{"formula": "SrCoRuGe2", "sg": "I-4m2", "case": "Pt substituting for Co, 1 in 5", "xc": "HSE06", "average DOS within approximately ±0.4 eV of the Fermi level [states/eV per atom]": 0.304}
{"formula": "cubic Al2NiRh(110) slab", "sg": "Fm-3m, cubic", "case": "8.3 Å film", "xc": "HSE03+SOC", "calculated energy gap [eV]": 0.00}
{"formula": "orthorhombic SnZrSe4", "sg": "Pmn2_1, orthorhombic", "case": "isolated sheet, 2 layers", "xc": "HSE06+D3(BJ)", "ionization potential (IP) [eV]": 6.36}
{"formula": "Ti4CoZn3", "sg": "P4/mmm", "case": "(110) surface, 4.3 Å film", "xc": "PBEsol+SOC", "electron work function [eV]": 4.38}
{"formula": "monoclinic CdBa2B2O6(100) slab", "sg": "C2/m, monoclinic", "case": "12.7 Å film", "xc": "HSE06", "calculated energy gap [eV]": 4.09}
{"formula": "La3Co2Ge4", "sg": "C2/m", "case": "(010) surface, 8.3 Å film", "xc": "BEEF-vdW", "remark": "doubtful: it includes the strain energy of another functional's geometry", "surface energy σ [J m-2]": 1.22}
{"formula": "rhombohedral ScSbNi2O6", "sg": "R3, rhombohedral", "xc": "r2SCAN", "calculated largest energy gap near the Fermi level [eV]": 2.609, "calculated electronic gap between occupied and empty levels [eV]": 2.609}
{"formula": "monoclinic BiLa3O3", "sg": "C2/m, monoclinic", "xc": "PBEsol", "calculated energy gap [eV]": 0.53}
{"formula": "cubic ZnCu7", "sg": "Fm-3m, cubic", "case": "neutral C interstitial defect, 32-atom cell, Cu-rich", "xc": "rev-vdW-DF2", "remark": "doubtful: it includes the strain energy of another functional's geometry", "E_f [eV]": 2.82}
{"formula": "rhombohedral Y8GeAs3Te4", "sg": "R-3m, rhombohedral", "case": "S at the Te position (site 1 of 2), 1 in 8", "xc": "PBEsol", "average DOS within approximately ±0.4 eV of the Fermi level [states/eV per atom]": 0.318}
{"formula": "trigonal ordered ZnS0.25Se0.75", "sg": "P3m1, trigonal", "case": "neutral Se vacancy (site 3 of 3), 32-atom cell, from the pure elements", "xc": "PBEsol", "E_f [eV]": 3.54}
{"formula": "rhombohedral NiInO3(11-20) slab", "sg": "R3c, rhombohedral", "case": "7.8 Å film", "xc": "HISS", "ionization potential (IP) [eV]": 7.88}
{"formula": "monoclinic ordered HfS1.5Se0.5", "sg": "Pm, monoclinic", "case": "isolated sheet, 1 layer", "xc": "rVV10", "cleavage energy [J m-2]": 0.37}
{"formula": "tetragonal Co2Ti2Y(100) slab", "sg": "I4/mmm, tetragonal", "case": "16.4 Å film", "xc": "SevenNet-0 (machine-learned potential)", "surface energy σ [J m-2]": 1.46}
{"formula": "CaY2As2", "sg": "P4/mbm", "case": "(100) surface, 11.6 Å film", "xc": "HISS", "average DOS within approximately ±0.2 eV of the Fermi level [states/eV per atom]": 0.102}
{"formula": "trigonal Bi2CeLi3", "sg": "P-3m1, trigonal", "xc": "HSE06", "remark": "doubtful: it includes the strain energy of another functional's geometry", "formation energy [eV/atom]": -0.98}
{"formula": "IrTa", "case": "film with its surfaces parallel to the (101) planes, about 11 Å thick ({210} on the underlying cubic axes), with Co for the outermost Ir", "xc": "mBEEF", "calculated energy gap [eV]": 0.00}
{"formula": "rhombohedral InZn2Ba4", "sg": "R-3m, rhombohedral", "xc": "PET-OMAD-S (machine-learned potential)", "formation energy [eV/atom]": -0.16}
{"formula": "ZrCoPt2", "case": "(100) film, about 8 Å thick ({110} on the underlying tetragonal axes), with Ni for the outermost Co", "xc": "HSE06", "net magnetic moment μ [μB/atom]": 0.22}
{"formula": "orthorhombic Ga2NiBa(001) slab", "sg": "Cmcm, orthorhombic", "case": "14.1 Å film", "xc": "r²SCAN+rVV10", "average DOS within approximately ±0.2 eV of the Fermi level [states/eV per atom]": 0.622}
{"formula": "tetragonal CuNi2(001) slab", "sg": "I4_1/amd, tetragonal", "case": "15.7 Å film", "xc": "r2SCAN", "electron work function [eV]": 4.80}
{"formula": "L12 Al3Ti", "sg": "Pm-3m, cubic", "case": "Na at the Ti position, 1 in 8", "xc": "r2SCAN", "average DOS within approximately ±0.4 eV of the Fermi level [states/eV per atom]": 0.452}
{"formula": "tetragonal CuCsF3(101) slab", "sg": "P4/mbm, tetragonal", "case": "10.0 Å film", "xc": "r²SCAN+D3(BJ)", "net magnetic moment μ [μB/atom]": 0.20}
{"formula": "monoclinic AsP", "sg": "P2_1/m, monoclinic", "xc": "HSE06+D3(BJ)", "average DOS within approximately ±0.4 eV of the Fermi level [states/eV per atom]": 0.102}